First-principles data

According to DFT-r2SCAN, Sc6GaAl3 (P21/m) has an aluminum 3p occupation number per atom of 2.5 and an occupied Al 3p band center relative to the Fermi level of -2.26 eV.
According to DFT-r2SCAN, LaAuGa (No. 62) has a gallium 4s occupation number per atom of 1.3, an occupied Ga 4s band center relative to the Fermi level of -6.16 eV, a gallium 4p occupation number per atom of 2.3 and an occupied Ga 4p band center relative to the Fermi level of -2.04 eV.
At the DFT-r2SCAN level, Sc4Rh2CuAg (No. 166) shows a scandium 3d occupation number per atom of 1.8, an occupied Sc 3d band center relative to the Fermi level of -2.20 eV, a rhodium 4d occupation number per atom of 8.5, an occupied Rh 4d band center relative to the Fermi level of -2.70 eV, a copper 3d occupation number per atom of 9.7 and an occupied Cu 3d band center relative to the Fermi level of -3.42 eV.
At the DFT-r2SCAN level, ScTiGe (No. 189) shows a germanium 4p occupation number per atom of 3.4 and an occupied Ge 4p band center relative to the Fermi level of -2.65 eV.
At the r2SCAN+rVV10 level, C11H8Cl3HgN3O (No. 2) shows a mercury 5d occupation number per atom of 9.9, a centroid of the occupied Hg 5d PDOS (E_VBM = 0) of -6.35 eV, a carbon 2p occupation number per atom of 2.6, a centroid of the occupied C 2p PDOS (E_VBM = 0) of -5.24 eV, an oxygen 2p occupation number per atom of 4.6 and a centroid of the occupied O 2p PDOS (E_VBM = 0) of -3.25 eV.
At the DFT-r2SCAN level, Zr2Mn3Ru (No. 194) shows a zirconium 4d occupation number per atom of 3.1, an occupied Zr 4d band center relative to the Fermi level of -1.91 eV, a manganese 3d occupation number per atom of 5.6, an occupied Mn 3d band center relative to the Fermi level of -2.78 eV, a ruthenium 4d occupation number per atom of 7.5 and an occupied Ru 4d band center relative to the Fermi level of -2.54 eV.
According to r2SCAN+rVV10, KNaCa2Bi2 (No. 99) has a potassium 3p occupation number per atom of 6.0, a centroid of the occupied K 3p PDOS (E_VBM = 0) of -14.24 eV, a bismuth 6s occupation number per atom of 1.8, a centroid of the occupied Bi 6s PDOS (E_VBM = 0) of -9.28 eV, a bismuth 6p occupation number per atom of 4.8 and a centroid of the occupied Bi 6p PDOS (E_VBM = 0) of -0.65 eV.
At the DFT-r2SCAN level, La2NiRh (No. 225) shows a rhodium 4d occupation number per atom of 8.4 and an occupied Rh 4d band center relative to the Fermi level of -2.34 eV.
At the r2SCAN+rVV10 level, C16H13AuCl4N2 (No. 7) shows a nitrogen 2p occupation number per atom of 3.6, a centroid of the occupied N 2p PDOS (E_VBM = 0) of -5.11 eV, a hydrogen 1s occupation number per atom of 0.7, a centroid of the occupied H 1s PDOS (E_VBM = 0) of -5.75 eV, a gold 5d occupation number per atom of 9.0 and a centroid of the occupied Au 5d PDOS (E_VBM = 0) of -3.71 eV.
According to DFT-r2SCAN, Mo3NiRh4 (No. 139) has a molybdenum 4d occupation number per atom of 5.1, an occupied Mo 4d band center relative to the Fermi level of -3.00 eV, a nickel 3d occupation number per atom of 8.8, an occupied Ni 3d band center relative to the Fermi level of -1.83 eV, a rhodium 4d occupation number per atom of 8.2 and an occupied Rh 4d band center relative to the Fermi level of -3.26 eV.
At the DFT-r2SCAN level, Fe3InGe2 (No. 191) shows an iron 3d occupation number per atom of 6.8, an occupied Fe 3d band center relative to the Fermi level of -2.69 eV, an indium 5s occupation number per atom of 1.4, an occupied In 5s band center relative to the Fermi level of -5.98 eV, an indium 5p occupation number per atom of 2.1 and an occupied In 5p band center relative to the Fermi level of -3.31 eV.
At the DFT-r2SCAN level, MnCuGa (No. 194) shows a gallium 4p occupation number per atom of 2.9 and an occupied Ga 4p band center relative to the Fermi level of -3.54 eV.
According to r2SCAN+rVV10, C7H5Br2NO (No. 19) has a carbon 2p occupation number per atom of 2.6, a centroid of the occupied C 2p PDOS (E_VBM = 0) of -4.75 eV, a hydrogen 1s occupation number per atom of 0.7, a centroid of the occupied H 1s PDOS (E_VBM = 0) of -5.97 eV, an oxygen 2p occupation number per atom of 4.7 and a centroid of the occupied O 2p PDOS (E_VBM = 0) of -2.92 eV.
According to DFT-r2SCAN, FePd2Pt9 (No. 123) has an iron 3d occupation number per atom of 6.3, an occupied Fe 3d band center relative to the Fermi level of -4.15 eV, a palladium 4d occupation number per atom of 9.3, an occupied Pd 4d band center relative to the Fermi level of -2.77 eV, a platinum 5d occupation number per atom of 8.9 and an occupied Pt 5d band center relative to the Fermi level of -3.42 eV.
At the r2SCAN+rVV10 level, ZnIn2F4 (No. 11) shows a fluorine 2p occupation number per atom of 5.6 and a centroid of the occupied F 2p PDOS (E_VBM = 0) of -6.21 eV.
According to DFT-r2SCAN, Sr2LuBiO6 (No. 14) has a lutetium 5d occupation number per atom of 1.3, a centroid of the occupied Lu 5d PDOS (E_VBM = 0) of -2.25 eV, a lutetium 4f occupation number per atom of 14, a centroid of the occupied Lu 4f PDOS (E_VBM = 0) of -1.42 eV, a bismuth 6s occupation number per atom of 1.0 and a centroid of the occupied Bi 6s PDOS (E_VBM = 0) of -8.39 eV.